PBEsol gives Si: silicon with 2 O and 1 H added, in charge state −1, structure 735f29 an E − E$_{start}$ of -0.54 eV.
DFT-r2SCAN gives ThRuGe$_2$ in Cmcm, no. 63 a magnetic moment of 0.0 μB/atom.